First-principles data

In4NiMg in I4/mcm, tetragonal by r2SCAN (remark: metallic, and in good metals electrons carry most of the heat) -> K/G 2.58, longitudinal sound velocity v_L 3.67 km/s, shear wave velocity 1.86 km/s, average acoustic velocity 2.08 km/s, θ_D 224 K, lower limit of lattice thermal conductivity 0.54 W/m·K
Ta2Ni2Ga in Cmmm by r2SCAN -> shear modulus G 75.3 GPa, Young's modulus (Y) 201 GPa, ν 0.34, calculated density 13 g cm⁻³, incompressibility K 204 GPa, A_U 0.64
InAuSr2 in P4/mmm, tetragonal by r2SCAN -> stiffness coefficient c11 57.7 GPa, stiffness coefficient c12 21.1 GPa, stiffness coefficient c13 29.8 GPa, stiffness coefficient c33 50.1 GPa, stiffness coefficient c44 24.0 GPa, stiffness coefficient c66 22.6 GPa
La3Pd4Ge2Si2 in Immm by r2SCAN -> ⟨q_Bader⟩(La) 1.60 e, ⟨q_Bader⟩(Pd) -0.84 e, ⟨q_Bader⟩(Ge) -0.16 e, ⟨q_Bader⟩(Si) -0.56 e
Ba2SiS in Cmcm, orthorhombic by r2SCAN+rVV10 -> mean imaginary dielectric constant ε₂ due to interband transitions at wavelengths of 800 to 2500 nm 5.6
AgCaGe2O6 in C2/c, monoclinic by r2SCAN -> electron effective mass m_e* at 21° to [101] 14 m_0, electron effective mass along [010] 18 m_0
GdBiO2Br2 in P4mm by r2SCAN+rVV10 -> conduction-band effective mass 0.30 m_0
Ga4Pr9 in I4/m, tetragonal by r2SCAN -> ratio of absorption cross-section to particle volume for a small sphere suspended in water at wavelengths of 400 to 700 nm 15 μm²/μm³, ratio of absorption cross-section to particle volume for a small sphere suspended in water at wavelengths of 700 to 1350 nm 4.5 μm²/μm³